Computed values

[MACE-MPA-0+D3(BJ) (machine-learned potential)] Sc2InAlO6 (space group R3), R3 order with 46% unlike pairs: E_rel (reference: R3 ordering, 54% unlike pairs) = 14.70 meV/atom